At the r2SCAN level, the zirconium–vacancy complex (Zr_Hf–Vac_O) in m-HfO2 (on the O site with 3 Hf neighbours at a mean 2.08 Å, net spin 1 μB at charge +1 and 0 μB at charge 0, in a metastable form at charge 0) (remark: such barriers missed their lab check, and real ones can be far lower) shows a classical barrier to electron trapping by the defect in charge state +1, from configuration-coordinate curves of 0.04 eV and a Marcus barrier for electron capture in charge state +1 of 0.02 eV.